Simulation summary

SnSSe-on-HfSe2 bilayer with the SnSSe layer ordered S-Sn-Se upward, in the intermediate stacking midway between AbC AbC and AbC BcA, sites labeled bottom to top, uppercase for anions and lowercase for cations, strained to the same lattice parameter by optB86b-vdW (remark: not checked against measurements) → electrostatic potential step (vacuum above minus below) 239.7 mV
near-interface O vacancy complexed with 2 H atoms at HfO2/Ge(001), in amorphous HfO2, 0.4 Å from interface 1, where the upper (001) face of Ge meets HfO2 by HSE06 (remark: one site in one model; includes a wider rearrangement of the stack; the carrier is trapped on other atoms nearby; not checked against measurements) → binding energy (positive if bound) relative to 2 free H atoms (charge +1 before and after) 5.89 eV
polar orthorhombic HfO2 (space group Pca2_1) with 6.25% of the cations replaced by Y and 6.25% by Ta, (001)-oriented film at 0% epitaxial strain, biaxial, one Hf28Y2Ta2O64 special quasirandom structure, uniform switching through the t-phase by r²SCAN+rVV10 (remark: this method missed its lab check; real films switch at far lower fields) → intrinsic coercive field from the path's steepest slope (forward) 16.0 MV/cm, intrinsic coercive field from the path's steepest slope (backward) 16.6 MV/cm
gaseous SiF3Br, name: bromotrifluorosilane by G0W0@ωB97X-D3(BJ)//ωB97X-D3(BJ) → binding energy of occupied level 1 (counted from the highest, with levels of like energy grouped) 12.2 eV, binding energy of occupied level 2 (counted from the highest, with levels of like energy grouped) 14.4 eV, binding energy of occupied level 3 (counted from the highest, with levels of like energy grouped) 16.1 eV, binding energy of occupied level 4 (counted from the highest, with levels of like energy grouped) 16.7 eV, binding energy of occupied level 5 (counted from the highest, with levels of like energy grouped) 17.3 eV, binding energy of occupied level 6 (counted from the highest, with levels of like energy grouped) 18.1 eV
AlH2Cl* → AlH2* + Cl* on Al/Cu-terminated θ-CuAl2(101) by RPBE//rev-vdW-DF2 → activation barrier from the adsorbed reactant 0.33 eV, energy of the transition state relative to the gas-phase reactant -0.71 eV
dissociation of adsorbed CHCHCHCH into adsorbed CHCHCH and CH on the Al-terminated Ni2Al3(10-11) surface by harmonic transition-state theory on r²SCAN+rVV10//rev-vdW-DF2 (remark: the same calculation in rev-vdW-DF2 missed its lab check on barriers) → log10 of the forward rate constant in s⁻¹ (200 °C) 4.9, log10 of the forward rate constant in s⁻¹ (300 °C) 6.3, log10 of the forward rate constant in s⁻¹ (400 °C) 7.4, log10 of the backward rate constant in s⁻¹ (300 °C, per site at unit coverages) -9.2
Ir(acac)(CO)2 adsorbed on Ir(111) precovered with 5.0 C2H5 per nm², 1.61 nm² cell, acac: acetylacetonate by r²SCAN+rVV10//rev-vdW-DF2 (remark: a rough estimate, and no saddle) → energy to press the molecule through the layer, relative to the gas 0.36 eV
tetragonal (P42/nmc) Hf0.5Zr0.5O2 with La on 6.25% of the cation sites and Cl on 3.12% of the anion sites, stress-free, one quasi-random Hf15Zr15La2O62Cl2 cell by LDA (remark: the same calculation in r2SCAN+rVV10 missed its lab check; the tetragonal cell is distorted, and is tetragonal only on average) → mean static permittivity (at fixed strain) 29.9, lowest principal static permittivity (at fixed strain) 23.0, middle principal static permittivity (at fixed strain) 27.8, highest principal static permittivity (at fixed strain) 39.0